DFT (PBEsol) gives MgZnSe2 (Pmc21) a computed bandgap of 1.82 eV.
AM05 predicts that TiMo2SiN2 (P4mm) has a computed bandgap of 0.00 eV.